r²SCAN+rVV10 run on hydroxylated alpha-phase Al₂O₃ (0001) with 15.3 × 10¹⁴ bridging OH groups per cm², surface O atom (bonded to 2 Al, and to Al of the adsorbate; level with the adsorbate-free surface's top heavy atom) beside the adsorbed product of the step O-AlMeCl* + O3 → O-AlCl(OOOMe)* (earlier: AlMe2Cl monomer binds at O-H and loses Me as CH4), coverage = 0.73/nm2 (remark: the product may have lower forms) finished: shortest bond length O-Al = 1.79 Å, longest bond length O-Al = 1.88 Å, bond length O-Al (to the adsorbate) = 1.73 Å